Simulation summary

[r2SCAN+rVV10] melt-quenched amorphous Ta₂O₅–Nb₂O₅–SiO₂ (49.1 mol% Ta₂O₅, 32.7 mol% Nb₂O₅, 18.2 mol% SiO₂) (remark: a learned potential made the glass; this method failed its lab check; its conductivities tend to be low): Allen-Feldman thermal conductivity (600 K) = 0.779 W/(m K)
[r2SCAN+rVV10] amorphous W40Pb22Te38 oxide (remark: a learned potential made the glass; this method failed its lab check; its conductivities tend to be low): Allen-Feldman thermal conductivity (600 K) = 0.484 W/(m K)
[r2SCAN+rVV10] melt-quenched amorphous PbO–Bi₂O₃–WO₃ (57.1 mol% PbO, 24.2 mol% Bi₂O₃, 18.6 mol% WO₃) (remark: a learned potential made the glass; this method failed its lab check; its conductivities tend to be low): Allen-Feldman thermal conductivity (100 K) = 0.223 W/(m K), Allen-Feldman thermal conductivity (150 K) = 0.280 W/(m K), Allen-Feldman thermal conductivity (200 K) = 0.320 W/(m K), Allen-Feldman thermal conductivity (250 K) = 0.348 W/(m K), Allen-Feldman thermal conductivity (400 K) = 0.389 W/(m K), Allen-Feldman thermal conductivity (500 K) = 0.402 W/(m K)
[r2SCAN+rVV10] melt-quenched amorphous Al₄₂.₈₆N₁₄.₂₉O₄₂.₈₆ (remark: a learned potential made the glass; this method failed its lab check; its conductivities tend to be low): Allen-Feldman thermal conductivity (100 K) = 0.577 W/(m K), Allen-Feldman thermal conductivity (150 K) = 0.937 W/(m K), Allen-Feldman thermal conductivity (200 K) = 1.22 W/(m K), Allen-Feldman thermal conductivity (250 K) = 1.42 W/(m K), Allen-Feldman thermal conductivity (400 K) = 1.77 W/(m K), Allen-Feldman thermal conductivity (500 K) = 1.88 W/(m K)
[r2SCAN+rVV10] amorphous As24Ga14Sb14Se48 (remark: a learned potential made the glass; this method failed its lab check; its conductivities tend to be low): Allen-Feldman thermal conductivity (600 K) = 0.170 W/(m K)
[r2SCAN+rVV10] melt-quenched amorphous ZrO₂–Bi₂O₃ (75 mol% ZrO₂, 25 mol% Bi₂O₃) (remark: a learned potential made the glass; this method failed its lab check; its conductivities tend to be low): Allen-Feldman thermal conductivity (600 K) = 0.829 W/(m K)
[r2SCAN+rVV10] melt-quenched amorphous Y₂O₃–HfO₂ (47.1 mol% Y₂O₃, 52.9 mol% HfO₂) (remark: a learned potential made the glass; this method failed its lab check; its conductivities tend to be low): Allen-Feldman thermal conductivity (100 K) = 0.458 W/(m K), Allen-Feldman thermal conductivity (150 K) = 0.626 W/(m K), Allen-Feldman thermal conductivity (200 K) = 0.741 W/(m K), Allen-Feldman thermal conductivity (250 K) = 0.819 W/(m K), Allen-Feldman thermal conductivity (400 K) = 0.936 W/(m K), Allen-Feldman thermal conductivity (500 K) = 0.970 W/(m K)
[r2SCAN+rVV10] melt-quenched amorphous Ge₇As₃₁Se₆₂ (at.%) (remark: a learned potential made the glass; this method failed its lab check; its conductivities tend to be low): Allen-Feldman thermal conductivity (600 K) = 0.146 W/(m K)